Calculated properties

ωB97M-V without VV10//ωB97X-D3(BJ) predicts that gaseous CoH(iPr-amd) (name: (N,N'-diisopropylacetamidinato)hydridocobalt) (remark: not checked against measurements) has a mean static electronic polarizability of 21.9 Å³.